Crystal, Method, Remark, Valence offset (film less substrate) [eV], Conduction offset (film less substrate) [eV]
P63mc AlN(11-20) on R-3m KDyS2(10-14), r2SCAN+rVV10 with HSE06 band edges, 4f levels left out, -0.559, 1.92
F-43m SiC(100) on I4/mmm Ba2PbO4(001), r2SCAN+rVV10 with HSE06 band edges, -, 1.45, 1.26
MgCl₂ (0001) on an AgGaTe₂ (101) substrate, r2SCAN+rVV10 with HSE06 band edges, -, -3.92, 2.03
Sb₂Te₂Se (0001) on a monoclinic HfZrO₄ (001) [ferroelectric hafnia (100)] substrate, r2SCAN+rVV10 with HSE06 band edges, -, 3.44, -2.07
"SrN₆ (001) on an InP (100) substrate, fit 2", r2SCAN+rVV10 with HSE06 band edges, -, -1.51, 2.02
"RbBr (110) on a LaYO₃ (001) substrate, fit 2", r2SCAN+rVV10 with HSE06 band edges, -, -1.09, -2.08
InAs (110) on a t-HfO₂ (100) substrate, r2SCAN+rVV10 with HSE06 band edges, -, 2.94, -3.07
KErS₂ (0001) on a MgI₂ (0001) substrate, r2SCAN+rVV10 with HSE06 band edges, 4f levels left out, 3.54, 2.60
cubic CdS (110) on a SrO₂ (001) substrate, r2SCAN+rVV10 with HSE06 band edges, -, 0.0638, -2.53
R-3m Al4C3(0001) on Fm-3m Li2O(111), r2SCAN+rVV10 with HSE06 band edges, -, 3.88, -0.648
zinc-blende BN (100) on an orthorhombic CaSnO₃ (010) substrate, r2SCAN+rVV10 with HSE06 band edges, -, 2.08, 3.67
Immm LiC(101) on Fm-3m Li2S(110), r2SCAN+rVV10 with HSE06 band edges, -, -1.39, -1.07